DFT results

Ga2O3 (amorphous), O atom (of those within 4 Å) whose 1s level changes most at an O vacancy (charge 0) | LAK on r2SCAN geometries (remark: such values missed their lab check; a learned potential made the glass; some sites include a lasting rearrangement of the glass) | ¹⁷O C_Q magnitude (mean of 33 sites): 5.06 MHz | 33-site minimum of the magnitude of C_Q = eQV_zz/h for O-17: 2.34 MHz | max abs(C_Q) of ¹⁷O over 33 sites: 6.92 MHz | 1σ spread in the magnitude of C_Q(¹⁷O) across 33 sites: 0.99 MHz | ¹⁷O NQCC magnitude abs(C_Q), averaged over the 28 sites where it is bonded to 3 Ga: 5.26 MHz
amorphous In-Ga oxide (In:Ga = 1:2), hydroxyl's O at an O vacancy holding two H (charge +2) | LAK on r2SCAN geometries (remark: such values missed their lab check; a learned potential made the glass; some sites aren't minima in HSE06; some sites include a lasting rearrangement of the glass) | ¹⁷O C_Q magnitude (mean of 8 sites): 6.15 MHz | 8-site minimum of the magnitude of C_Q = eQV_zz/h for O-17: 4.60 MHz | max abs(C_Q) of ¹⁷O over 8 sites: 7.37 MHz | 1σ spread in the magnitude of C_Q(¹⁷O) across 8 sites: 0.95 MHz
In-Ga-O in the amorphous phase (In:Ga at. ratio 2:1), hydroxyl's O at interstitial H (charge -1; with two electrons trapped on metals) | HSE06 on r2SCAN geometries (remark: such values missed their lab check; a learned potential made the glass; most sites may ionize in a larger cell; some sites aren't minima in HSE06; some sites include a lasting rearrangement of the glass; most sites are probably less stable than at charge +1) | ¹⁷O NQCC magnitude abs(C_Q), averaged over the 14 sites where it is bonded to 3 In: 4.85 MHz | ¹⁷O NMR quadrupolar coupling magnitude abs(C_Q), averaged over the 4 sites with 1 O–In and 1 O–Ga bonds each: 5.84 MHz
amorphous 3:1:1 indium-gallium-zinc oxide, O atom (of those within 4 Å) whose 1s level changes most at an O vacancy holding one H (charge -1; with two electrons trapped on metals) | HSE06 on r2SCAN geometries (remark: such values missed their lab check; a learned potential made the glass; most sites may ionize in a larger cell; some sites aren't minima in HSE06; some sites include a lasting rearrangement of the glass; most sites are probably less stable than at charge +1) | ¹⁷O NQCC magnitude abs(C_Q), averaged over the 4 sites where it is bonded to 3 In: 4.63 MHz | ¹⁷O NMR quadrupolar coupling magnitude abs(C_Q), averaged over the 3 sites with 3 O–In and 1 O–Ga bonds each: 2.42 MHz | ¹⁷O NMR quadrupolar coupling magnitude abs(C_Q), averaged over the 5 sites with 3 O–In and 1 O–Zn bonds each: 2.77 MHz | ¹⁷O NQCC magnitude abs(C_Q), averaged over the 3 sites where it is bonded to 4 In: 2.53 MHz